First-principles data

compound, symmetry, system, functional, remark, result
amorphous In2O3, -, "In atom (bonded to 5 O; 3.82 Å from the defect) at an O vacancy holding one H (charge +1; as H on metal; the missing O was bonded to 3 In; nearest metals In at 2.2 Å, In at 2.2 Å, In at 2.3 Å, In at 3.8 Å and In at 3.8 Å)", HSE06 on r²SCAN geometries, "such values missed their lab check, which had only other elements; a learned potential made the glass; the sign means little, as η is near 1", quadrupole coupling C_Q of ¹¹⁵In -186 MHz
C substituting for one W atom at a depth of 2.2 Å in W(110), -, carbon relaxes away from the ideal site, rev-vdW-DF2, this method missed its lab check on pure metals, "substitution energy (C taken from gaseous CH4 minus 2 H2, W returned to solid W) 3.79 eV; segregation energy (from the like site 4.4 Å deep, negative if this site is favored) -0.35 eV"
Zr(NEtMe)4 adsorbed on bare TiN(100), -, "coverage 0.56 per nm², intact", rev-vdW-DF2, the same calculation in r2SCAN+rVV10 missed its lab check, adsorption energy (negative if bound) -2.44 eV
rutile cell of 8 TiO2 formula units with substitution of 2 Y for Ti and 2 Cl for O, -, "lowest arrangement found, stress-free, space group Imma, the ideal rutile cell's axes a ≤ b, single domain at 0 K and fixed strain", DFT-PBEsol, the same calculation in r2SCAN+rVV10 missed its lab check; undoped rutile TiO2 comes out much too soft, lowest principal static permittivity 33.4; middle principal static permittivity 41.9; highest principal static permittivity 119
gaseous Si(tBu)F3, -, name: (tert-butyl)trifluorosilane, r²SCAN-D4//ωB97X-D3(BJ), not checked against measurements; the ion is at best metastable, anion vertical detachment energy 1.66 eV
gas-phase ligand exchange Pt(acac)2 + Al(CH3)3 → Pt(acac)(CH3) + Al(acac)(CH3)2, -, acac: acetylacetonate, ωB97X-D3(BJ), -, "transition-state entropy at 298 K and 1 bar (relative to the separated reactants, singlet path) -188.0 J/(mol K); zero-point contribution to the transition-state enthalpy (relative to the separated reactants, singlet path) 5.9 kJ/mol"
clean (111) surface of copper, -, "O atom (in CO; bonded to C) of reacted COS (split into CO (on Cu) and S (on Cu)), coverage 1.14 × 10¹⁴ cm⁻²", r²SCAN ΔSCF on r²SCAN+rVV10 geometries, "its lab check passed, but had no case like this; other products may be lower", "core-level O 1s binding energy (from the Fermi level, calibrated to one measured line) 531.41 eV"
amorphous indium zinc oxide with an atomic In:Zn ratio of 1:1, -, "Zn atom (bonded to 4 O at 1.93 to 2.08 Å), pristine, quenched model 2", DFT-r2SCAN, such values missed their lab check; a learned potential made the glass, quadrupole coupling C_Q of ⁶⁷Zn -16.0 MHz; field-gradient asymmetry η 0.34
Au_6 cluster on monolayer WS2, -, lowest-energy non-flat-lying structure, r²SCAN+rVV10, -, shortest Au-Au distance within the cluster 2.59 Å; shortest distance to a surface S atom 2.37 Å; net Bader charge on the cluster -0.08 e; net Hirshfeld spin moment on the cluster 0.0 μB; adhesion energy against the free cluster frozen in this shape (positive if bound) 2.13 eV
amorphous gallium zinc oxide with an atomic Ga:Zn ratio of 1:1, -, "O atom (neighbours Ga at 1.84 Å (which has 3 O), Zn at 1.92 Å (4 O), Zn at 1.95 Å (4 O); 3.33 Å from the defect) at an O vacancy holding one H (charge 0; as H on metal; the missing O was bonded to 2 Ga and 1 Zn; nearest metals Ga at 1.6 Å, Ga at 2.0 Å, Zn at 2.2 Å, Ga at 3.3 Å and Ga at 3.5 Å)", DFT-r2SCAN, a learned potential made the glass; it may ionize in a larger cell; this form is never the stable one in HSE06, net s spin on the atom (in its PAW sphere) 0.007 electrons; net p spin on the atom (in its PAW sphere) 0.046 electrons
clean β-Si3N4(0001) slab, -, "N atom (bonded to 2 C and Si, and to Si of the surface) of intact adsorbed SiMe3(NMe2), coverage 0.67 × 10¹⁴ cm⁻²", PBEsol ΔSCF on r²SCAN+rVV10 geometries, "its lab check passed, but had no case like this; the surface is metastable, as it has a lower form; at best metastable, as a reacted form is lower", "core-level N 1s binding energy (from the vacuum level of the adsorbate-free surface, calibrated to one measured line) 405.86 eV; core-level N 1s binding-energy shift (relative to the substrate's own line) 3.05 eV"
the reaction CH3CCH* → CH2CCH* + H* on N-terminated ε-TaN(10-11), -, -, r²SCAN+rVV10//rev-vdW-DF2, the same calculation in rev-vdW-DF2 missed its lab check, activation barrier from the adsorbed reactant 0.48 eV; energy of the transition state relative to the gas-phase reactant -3.40 eV
Cu-decorated (10-12)[1-210] symmetric tilt grain boundary in hcp Ru, -, "dopant on Ru site, 5.84 dopant atoms/nm²", r²SCAN + Landauer transport, this method missed its lab check on pure metals' clean boundaries; may not be converged, specific resistance added to the clean boundary's 0.035 fΩ m²; specific resistance 0.579 fΩ m²; mean electron reflection probability 50.2 %; Landauer conductance per area 0.8670 ×10¹⁵ S/m²
gas-phase EI fragmentation pathway LaOBr + e⁻ → LaBr + O⁺ + 2e⁻, -, -, r²SCAN-D4//ωB97X-D3(BJ), not checked against measurements; a ground state's spin is unsure, thermochemical threshold energy at 0 K 21.37 eV
Al/V co-doped tetragonal ZrO2 (P42/nmc) with 9.38% Al and 9.38% V on the cation sites, -, "zero stress, one Zr26Al3V3O64 special quasirandom structure (SQS)", r²SCAN+rVV10, "the tetragonal cell is distorted, and is tetragonal only on average", volume per cation site 33.13 Å³
clean (111) surface of rhodium, -, "C atom (in C6H18HfN3; bonded to 3 H and N; C-N 1.45 Å) of the adsorbed product of the step Hf(NMe2)4 → Hf(NMe2)3* + NMe2*, coverage 1.01 × 10¹⁴ cm⁻²", r²SCAN ΔSCF on r²SCAN+rVV10 geometries, not checked against measurements; the product may have lower forms, "initial-state part of the C 1s shift (relative to C bonded to 3 H and N in gaseous Hf(NMe2)4, after adding the adsorbate-free surface's work function) 1.50 eV"
gas-phase reaction Rh(MeCp)(C4H6) → Rh(MeCp) + butadiene, -, C4H6: butadiene, PBE0-D3(BJ), not checked against measurements, bond dissociation enthalpy at 298 K 329.7 kJ/mol; reaction entropy at 298 K and 1 bar 213 J/(mol K)
wurtzite-type BeO with magnesium substituted on 25% of the cation sites, -, "zero stress, one Be36Mg12O48 special quasirandom structure (SQS)", DFT (LDA), not checked against measurements, longitudinal sound speed along c at open circuit 10.49 km/s
titanium trialuminide, I4/mmm, "silicon-on-titanium substitution (Si_{Ti}), D0_22 structure", PBEsol + defect scattering theory, not checked against measurements, residual resistivity in the dilute limit (averaged over directions) 31.4 μΩ cm per at.%
cation-deficient wurtzite AlN with 2.08% of cation sites vacant to compensate O on 6.25% of anion sites, -, "(0001) film at -2% biaxial strain, Al47N45O3 cell, single domain", DFT (LDA), not checked against measurements, elastic constant C11 412 GPa; elastic constant C12 166 GPa; elastic constant C13 112 GPa; elastic constant C33 409 GPa; elastic constant C44 102 GPa
"N on the O sublattice at the 180° domain boundary on (100) in polar orthorhombic Hf0.5Zr0.5O2 (Pca2_1, No. 29)", -, "polar layers in register with no change of tetragonal pattern, alternating cation planes normal to c, defect with q = -1 at (0.25, 0.25, 0.25) referred to the non-polar parent cell, O site in 4-fold coordination, domain boundary area of 51 Å² per defect", r²SCAN+rVV10, -, shortest bond of N (at its best place at the wall) 2.07 Å; Bader charge of N (at its best place at the wall) -1.72 e; shortest bond of N (in its preferred domain) 2.08 Å; Bader charge of N (in its preferred domain) -1.70 e
gas-phase dissociative ionization e⁻ + CH2SiMe3 → SiMe3 + CH2⁺ + 2 e⁻, -, parent molecule: trimethylsilylmethyl radical, PBE0-D3(BJ)//ωB97X-D3(BJ), not checked against measurements, thermochemical threshold energy at 0 K 14.72 eV
a shorted capacitor of tetragonal (P4mm) PbTiO3 (001) between Rh-ended RhAl(001) electrodes, -, "16 cation planes thick, ending in TiO2 below and PbO above, CsCl-type RhAl strained to fit the film, abrupt single-domain model, polarized toward the top interface, planes counted from the interface that the polarization points away from", r²SCAN+rVV10, not checked against measurements; the electrode is strained by up to 7.8%, density of states at the Fermi level in cation plane 7 2.4e-06 per eV per cation; density of states at the Fermi level in cation plane 8 2.7e-06 per eV per cation; density of states at the Fermi level in cation plane 9 2.3e-06 per eV per cation; density of states at the Fermi level in cation plane 10 2.4e-05 per eV per cation; density of states at the Fermi level in cation plane 11 4.4e-05 per eV per cation; density of states at the Fermi level in cation plane 12 0.00028 per eV per cation
•Si≡O_3 centre near the Si(111)/SiO2 interface (model 2), -, at a depth of 1.2 Å in amorphous SiO2 from interface 1, HISS, one site in one model; a nearby site is lower; a lower state of another sort isn't counted; the same calculation in HSE06 missed its lab check, effective correlation energy U (charge 0) 1.52 eV
a-In–Ga–Zn–O with cation ratio In:Ga:Zn = 1:4:1, -, "Zn atom (bonded to 4 O; to 5 O without the defect; 3.74 Å from the defect) at interstitial H (charge -1; as a hydroxyl; nearest metals Ga at 2.4 Å, Ga at 2.4 Å, Ga at 2.5 Å, In at 2.7 Å and In at 2.9 Å)", DFT-r2SCAN, "such values missed their lab check; a learned potential made the glass; metals trap two of the electrons, and in HSE06 such forms are almost never as stable as charge +1; includes a lasting rearrangement of the glass", quadrupole coupling C_Q of ⁶⁷Zn 16.2 MHz; field-gradient asymmetry η 0.30
4H-carborundum, P6_3mc, "boron interstitial (B_{i}), 4H host, orientation-averaged, defect in the +1 charge state, scattering by free electrons and holes omitted", PBEsol (partly with r²SCAN force constants) + T-matrix and Boltzmann transport, "the same calculation in r2SCAN missed its lab check on dopants that give free carriers; the defect's scattering is probably a little low; from a small supercell, whose images affect the defect strongly", threshold defect concentration (lowering the lattice thermal conductivity at 300 K by 10%) 1.1e+19 cm⁻³; threshold defect concentration (lowering the lattice thermal conductivity at 300 K by 50%) 2.4e+20 cm⁻³
ZB gallium monoarsenide, -, "gallium vacancy (V_{Ga}), charge 0, spin 3/2, about C3v symmetry, nucleus: As with 3 Ga at 2.46 Å, with the most spin", r²SCAN on HSE06 geometries, -, net spin on the atom (in its Voronoi cell) 0.547 electrons
gas-phase reaction Si(GeH3)F3 → SiF3 + GeH3, -, -, a collision-limit estimate on ωB97M(2)//PBE0-D3(BJ), not checked against measurements, log10 of an upper bound on the high-pressure rate constant in s⁻¹ (200 °C) -18.4; log10 of an upper bound on the high-pressure rate constant in s⁻¹ (300 °C) -12.0; log10 of an upper bound on the high-pressure rate constant in s⁻¹ (400 °C) -7.6
"aqueous conversion of [In(C5H7NO4)(H2O)3]⁺ (distorted octahedral, singlet, ligand bound by 1 amine N and 2 carboxyl O) to [In(C5H8NO4)(OH)(H2O)3]⁺ (trigonal bipyramidal, singlet, ligand bound by 1 carboxyl O, protonated at amine N)", -, "balanced by liquid water; ligand, in any protonation state: L-glutamate", r²SCAN-D4/SMD//B3LYP-D4 with no outer waters, not checked against measurements, standard Gibbs energy change at 25 °C 8.5 kJ/mol
[Mn(C6H5O7)(H2O)4]− in water, -, "octahedral, sextet, ligand bound by 2 carboxyl O, protonated at alcohol O; ligand, in any protonation state: citrate", ωB97M-V/SMD//B3LYP-D4 with no outer waters, -, HOMO energy -9.089 eV; LUMO energy (may be a diffuse state) 0.582 eV; continuum solvation energy -487.3 kJ/mol; dipole moment (about the center of mass) 29.66 D
reaction RuCl(CO)(g) → RuCl(g) + CO(g), -, -, ωB97M-V//ωB97X-D3(BJ), "not checked against measurements; unsure, as CCSD(T) disagrees; a ground state's spin is unsure", bond dissociation energy at 0 K 1.54 eV
CHC adlayer on the Si-terminated NbSi2(10-12) surface, -, surface cell area 1.53 nm², rev-vdW-DF2, not checked against measurements; the surface itself rearranges; at best metastable in rev-vdW-DF2, "mean formation energy per adsorbate (12.4 per nm², against CH4(g) and H2(g)) 3.45 eV"